DFT results

orthorhombic BaBiCuTe3 (space group Cmcm, No. 63) by r2SCAN+rVV10 => net moment 0.0 μB per atom